DFT results

## tetragonal palladium sulfide (210) surface
r²SCAN results
specific surface energy: 0.97 J m⁻²

## titanium trisulfide (TiS₃) in P2₁/m
r2SCAN+rVV10 results
B_0: 44 GPa

## LiNaS (001) surface in P4/nmm
r²SCAN results
specific surface energy: 0.34 J m⁻²

## Nb₂HfB₄ in Immm
r²SCAN results
B_0: 269 GPa

## Mn2RhTe6 in P-31m
r²SCAN results
mean atomic volume: 26.6 Å³ per atom

## ScSbSe3 in R3m, (0001) surface
r2SCAN+rVV10 results
remark: may be polar
specific surface energy: 0.24 J m⁻²

## AlPr₂Te in Cmcm
HSE results
remark: 4f levels left out
calculated band gap: 0.00 eV

## Ga₂Sr₃P₄ in C2/c
the study of doping limits (r2SCAN, against HSE06's band edges) results
n-type pinning energy below the CBM: 0.06 eV
p-type doping limit above the VBM: -0.24 eV

## Pt₇Ge in Fm3̄m
GGA-PBEsol results
modulus of elasticity in shear: 56 GPa
modulus of elasticity: 156 GPa

## MgAgAs-type PdErSb
r²SCAN results
ΔH_f: -1.25 eV per atom

## elpasolite-type N₂H₈NaInF₆
r²SCAN results
B_0: 51 GPa

## Bi₂Mg₂Sr (101̄2) surface in P3̄m1
r²SCAN results
specific surface energy: 0.56 J m⁻²

## ordered Cd₀.₂Zn₀.₈O in Cmc2₁
r²SCAN results
B_0: 139 GPa

## ZnPrRbSe₃ (010) surface in Cmcm
r²SCAN results
specific surface energy: 0.24 J m⁻²

## CuBi₅S₈ in C2
r2SCAN+rVV10 results
density: 6.69 g/cm3
energy above the lowest-energy combination of other phases: 10 meV atom⁻¹
crystal binding energy relative to isolated atoms: 3.38 eV per atom

## Ni₃LaGe₂ (121) surface in Imma, spin-restricted
r²SCAN results
workfunction: 3.76 eV

## Al₂InP₃ in Imm2
HSE results
calculated band gap: 2.21 eV

## HfZnN₂ in P3m1, point defect Siᵢ
the study of a defect (r2SCAN, against HSE06's band edges) results
ΔE_f of the defect at midgap under optimal growth conditions for its formation: 4.11 eV
energy to form the interstitial from its elemental reservoir at a mid-gap Fermi level: 1.22 eV

## Ga₁₆Ge₇CS₈ (001) surface in I4̄
r²SCAN results
specific surface energy: 0.90 J m⁻²

## Nb2C in P-3m1
r2SCAN+D4 results
magnetic moment per atom: 0.00 μB/atom

## GaHf₂C in P6₃/mmc
r2SCAN, with the LDA for the positron results
remark: may be too short
positron lifetime in the defect-free lattice: 134 ps

## Sc4Ge3 in I-43d, (100) surface
r²SCAN results
non-dissociative NH₃ adsorption energy with the r2SCAN functional: -1.41 eV

## luzonite-type In₀.₇₅Ga₀.₂₅As in P4̄3m
r2SCAN+rVV10 results
density: 5.56 g/cm3
energy above the lowest-energy combination of other phases: 15 meV atom⁻¹
crystal binding energy relative to isolated atoms: 3.27 eV per atom

## Bi₃Pd₂Sr₂ in Cmcm
r2SCAN+rVV10 results
B_0: 54 GPa

## Y₈C₃O in R3̄m
rev-vdW-DF2 results
mean atomic volume: 21.7 Å³ per atom

## sinoite (disilicon dinitride oxide)
HSE results
calculated band gap: 6.61 eV

## ZnMn₃N antiperovskite
r²SCAN results
density: 6.62 g/cm3
energy above the lowest-energy combination of other phases: -32 meV atom⁻¹
crystal binding energy relative to isolated atoms: 3.56 eV per atom
total DOS at the Fermi energy: 0.37 per eV per atom

## Zn2Te3O8 in C2/c
HSE results
calculated lowest direct bandgap: 4.83 eV
density: 5.41 g/cm3
energy above the lowest-energy combination of other phases: -11 meV atom⁻¹

## Ag2ZnGeTe3S in Cm
r2SCAN+rVV10 results
mean atomic volume: 27.5 Å³ per atom

## CsCl-type AlIr (221) surface
r²SCAN results
specific surface energy: 2.42 J m⁻²

## L12 InPt₃ in Pm3̄m
r²SCAN results
B_0: 220 GPa

## Al₂Na₇Sb₅ (231̄) surface in P2₁/m
r2SCAN+rVV10 results
specific surface energy: 0.51 J m⁻²